Computed values

Germanium at the indium position (GeIn) in WZ indium(III) phosphide (1 in 18) was studied in DFT-r2SCAN, where its lattice constant a equals 4.172 Å, its unit-cell parameter c equals 6.803 Å, its average of the 4 shortest interatomic distances from the doping site equals 2.426 Å and its volume change per atom equals -0.464 %. A (11-20) slab of Ag1 Hf2 N3 (R-3m, No. 166) (9.8 Å film) was studied in DFT-PBEsol, where its mean nearest-neighbour (NN) spacing equals 2.042 Å, its separation of the film's two opposite outermost atomic planes equals 8.344 Å and its closest atom–atom distance equals 1.972 Å. Within vdW-DF-C09, a (110) film of BP (about 11 Å thick) is found to have a conduction band minimum below the vacuum level of 5.25 eV. Within DFT-PBEsol, Br1 Cl1 Cu1 Li1 (P3m1, No. 156) is found to have a cell volume per atom of 20.8 Å³/atom. A (110) slab of Heusler VCo2Sn (6.3 Å film) was studied in DFT-PBEsol, where its magnetic moment per atom equals 0.11 μ_B/atom. A neutral yttrium vacancy (VY) in Ge1 O7 Si1 Y2 (Cm, No. 8) (33-atom cell, from the pure elements) was studied in DFT-PBEsol (remark: doubtful: it includes the strain energy of another functional's geometry), where its formation enthalpy equals 14.69 eV. Co2 Fe2 Ni1 Pt1 (P4mm, No. 99) was studied in DFT-PBE, where its density of states N(E) averaged over approximately E_F ± 0.4 eV equals 0.870 states/eV per atom, its spin polarisation near the Fermi level equals -53.74 % and its highest spin magnetic moment among all atomic sites equals 2.815 Bohr magnetons. Within optB88-vdW, Cd3 Co1 S3 Se1 (Amm2, No. 38) is found to have a magnetic moment per atom of 0.38 μ_B/atom. Within HSE06@PBE, a (010) film of Si2N2O (about 8 Å thick) is found to have a calculated smallest direct gap of 4.601 eV. Within DFT-HSE06, zincblende gallium(III) arsenide is found to have a calculated energy gap of 1.41 eV. When it is measured, the band gap is 1.42 eV (300 K). A (110) slab of zincblende aluminium phosphide (F-43m, No. 216) (9.7 Å film) was studied in HSE03, where its calculated smallest direct gap equals 1.837 eV. In the lab, bulk AlP (F-43m) shows a smallest direct gap of 3.6 eV (298 K, at zone centre). Within DFT-PBE, a (010) slab of C1 Hf2 N2 Zr1 (Imm2, No. 44) (6.9 Å film) is found to have a density of states N(E) averaged over approximately E_F ± 0.2 eV of 0.285 states/eV per atom.